Crystal, Symmetry, System, Functional, Remark, Result
MgCaP, I4/mmm, -, DFT (PBEsol), -, E_f -0.88 eV per atom
ZrTiMo2Si4, Pmm2, "Ta substituting for Zr, 1 in 4", HSE06 hybrid DFT, doubtful: it includes the strain energy of another functional's geometry, energy of substitution 0.04 eV